Computed values

Calculations on Mg substituting for Pt (site 3 of 3) in PtS (P42/m) (1 in 16) with SCAN+rVV10 (remark: doubtful: it includes the strain energy of another functional's geometry) yield a substitution energy of -1.7 eV.

Calculations on the (010) surface of Ca2LaTaO6 (C2/m) (5.9 Å film) with r2SCAN+D3(BJ)-ATM yield a CBM depth below vacuum of 2.1 eV.